Ga2Zr3Ge3Te in Pmmn / DFT (r2SCAN) / bulk modulus: 88 GPa
PdNi2Ta in I4/mmm / DFT (r2SCAN) / bulk modulus: 236 GPa
Nb2TaRbO8 in P2/c / r2SCAN+rVV10 / bulk modulus: 79 GPa
CdScHf2N2 in P63/mmc / DFT-LDA / bulk modulus: 172 GPa
W3Sr4S7 in Fm-3m / DFT (r2SCAN) / bulk modulus: 58 GPa
KGaO2 in I-42d / DFT (r2SCAN) / bulk modulus: 69 GPa
InBeSiN3 in Cc / DFT (r2SCAN) / bulk modulus: 194 GPa
ScBiO4 in P2/c / r2SCAN+rVV10 / bulk modulus: 138 GPa
Y2C2Te in C2/m / DFT (r2SCAN) / bulk modulus: 79 GPa
Cu2KAsS4 in I-42m / r2SCAN+rVV10 / bulk modulus: 56 GPa
HgGeF6 in R-3 / r2SCAN+rVV10 / bulk modulus: 39 GPa
MoZnN2 in P63/mmc / DFT (r2SCAN) / bulk modulus: 276 GPa
ScSnF5·H2O in Cm / r2SCAN+rVV10 / bulk modulus: 30 GPa
GeAs2O7 in P-1 / r2SCAN+rVV10 / bulk modulus: 71 GPa
Mn3V3O8 in P2/c / DFT (r2SCAN) / bulk modulus: 173 GPa
Zn15GeS16 in I-43m / DFT (r2SCAN) / bulk modulus: 74 GPa
ThGaTlSe4 in P4/nbm / DFT (r2SCAN) / bulk modulus: 32 GPa
Y5Sc2S8 in Immm / DFT (r2SCAN) / bulk modulus: 88 GPa
Zr2YCN2 in P4/nmm / DFT (r2SCAN) / bulk modulus: 213 GPa
VFe2Co3Pd6 in P4/mmm / DFT (r2SCAN) / bulk modulus: 185 GPa
WZnYO5 in Pbam / DFT (r2SCAN) / bulk modulus: 143 GPa
MnScHf3N5 in P3m1 / DFT (r2SCAN) / bulk modulus: 221 GPa
Rh4Zr3Te4 in P-43m / DFT (r2SCAN) / bulk modulus: 114 GPa
Sc2BaTe4 in Cmcm / DFT (r2SCAN) / bulk modulus: 45 GPa